orthorhombic Br2 Ca1 I2 K2 [Immm] was studied in r²SCAN + SOC, where its valence spin splitting equals 0.00 meV, its valence spin splitting coefficient α equals 0.00 eV Å, its conduction spin splitting equals 0.00 meV and its conduction spin splitting coefficient α equals 0.00 eV Å.